Calculations on Rh(acac)(CO)2 on Al-covered Rh(211) at 5.6 Al per nm² (1.78 nm² cell, acac: acetylacetonate) with rev-vdW-DF2 (remark: it may split as it lands) yield a shortest Rh-Rh bond length at the adsorbate/surface interface of 2.70 Å, a nearest surface Al distance from adsorbate O of 1.90 Å, a nearest surface Rh distance from adsorbate C of 1.95 Å, a longest intra-adsorbate Rh-C bond length of 2.26 Å, a longest carbon-carbon bond length in the adsorbate of 1.50 Å and a longest intra-adsorbate C-O bond length of 1.40 Å.